Sr3BN3 (P4/mmm), hole carriers by r2SCAN with spin–orbit coupling (remark: The undoped crystal's own electrons and holes change the coefficient by 10 μV/K or more up to 10¹⁸ per cm³ at 900 K, and the second set's often at heavier doping and lower temperature too. Those values hang on the gap, and on giving electrons and holes the same relaxation time. r2SCAN usually makes a gap too narrow. HSE06 gives these bands a gap of 1.30 eV) => Seebeck coefficient at 300 K (doping 1e+18 per cm³) 562 μV/K, Seebeck coefficient at 300 K (doping 1e+19 per cm³) 365 μV/K, Seebeck coefficient at 300 K (doping 1e+20 per cm³) 183 μV/K, Seebeck coefficient at 300 K (doping 1e+21 per cm³) 41 μV/K
VMoO2 (Pc) by r2SCAN+U => vibrational free energy (50 K) 62 meV/atom, vibrational free energy (100 K) 60 meV/atom, vibrational free energy (200 K) 51 meV/atom, vibrational free energy (298 K) 34 meV/atom, vibrational free energy (600 K) -55 meV/atom, vibrational free energy (1000 K) -229 meV/atom
MgZnSe2 (I-42d) by r2SCAN and r2SCAN+rVV10 (remark: signs depend on the cell's orientation) => Pockels coefficient (r41) -1.38 pm/V, Pockels coefficient (r63) -1.34 pm/V
Ag2Au3 (I4/mmm) by PBEsol with spin–orbit coupling => plasma energy (a) 8.1 eV, plasma energy (c) 7.2 eV